Computed values

formula	method	remark	bond dissociation energy at 0 K [eV]
gas-phase dissociation SiMe(NMe2)2 → Si(NMe2)2 + CH3	r²SCAN-D4//ωB97X-D3(BJ)	not checked against measurements	1.80
gas-phase dissociation InMe2(PH3) → InMe(PH3) + CH3	r²SCAN-D4//ωB97X-D3(BJ)	not checked against measurements	1.18